Simulation summary

crystal, symmetry, case, theory, remark, result
tetragonal Ba2Au, "I4/mmm, #139", "lanthanum-on-barium substitution (La_Ba), 1 out of 18", r2SCAN+SOC, -, density of states within about 0.4 eV of the Fermi level 0.895 states/eV per atom
HfTa2C2, Immm, "(010) surface, 4.3 Å film", r2SCAN+D3(BJ)+SOC, -, surface energy 2.80 J/m²
monoclinic Hf5S6Se2Te2, "Cm, #8", "neutral sulfur vacancy (V_S) (site 3 of 6), supercell size: 30 atoms, reference: pure elements", rVV10, doubtful: it relaxed to a cell whose proportions differ from the given one's by over 8%, defect formation energy 4.07 eV
ZrAl3, C2/m, "Hf substituting for Zr, 1 in 8", DFT (r2SCAN), -, lattice constant a 5.645 Å; lattice constant b 5.647 Å; lattice constant c 9.059 Å; mean distance from the doped site to its 12 nearest neighbours 2.891 Å; change in volume per atom -0.281 %
Ba2CaCdTi2Se8, Pm, -, DFT-PBEsol, -, volume 27.5 Å³ per atom
Ba2MgAg2, P4/mbm, "neutral Ag vacancy, 30-atom cell, from the pure elements", hybrid DFT (HSE06), doubtful: it includes the strain energy of another functional's geometry, defect formation energy 0.42 eV
hexagonal Ca2Mg3Zn, "P6_3/mmc, #194", -, OFR2, doubtful: it includes the strain energy of another functional's geometry, energy of formation -0.14 eV per atom
trigonal ScPdGe, "P31m, #157", "silicon-on-germanium substitution (Si_Ge) (next to 6 Pd and 3 Sc), 1 out of 9", PET-MAD-S 1.6 (machine-learned potential), -, substitution energy -0.25 eV